First-principles data

Mg3Y4Ir (P4/mmm), Sc substituting for Y (14-fold site), 1 in 16 by HSE06 hybrid DFT => substitution energy E_sub 0.16 eV
AgRuSc2C (P4/mmm), Au on the Ru site (AuRu), 1-in-6 replacement by GAM (remark: doubtful: it includes the strain energy of another functional's geometry) => substitution energy E_sub 0.77 eV
In3SnBi (C2/m), Cd substituting for In (next to 3 Bi, 6 In and 3 Sn), 1 in 18 by HSE06 hybrid DFT (remark: doubtful: it includes the strain energy of another functional's geometry) => substitution energy E_sub 0.19 eV
AlB2-type MgB2 (P6/mmm), Ta substituting for Mg, 1 in 18 by r2SCAN meta-GGA => substitution energy E_sub -1.92 eV
Bi3AsS6 (Cmc21), Se substituting for S (next to 1 As and 3 Bi), 1 in 24 by MACE-MPA-0+D3(BJ) (machine-learned potential) => substitution energy E_sub 0.10 eV
ordered InAs0.75Sb0.25 (P-4m2), S on the As site (SAs) (site 2 of 2), 1-in-12 replacement by PET-OMat-S (machine-learned potential) => substitution energy E_sub -0.46 eV
Au2ScYGe2 (P3m1), Ag on the Au site (AgAu) (7-fold site), 1-in-8 replacement by r2SCAN meta-GGA => substitution energy E_sub 0.80 eV
hexagonal chromium disilicide, Sn on the Cr site (SnCr), 1-in-9 replacement by DFT (PBEsol) => substitution energy E_sub 7.12 eV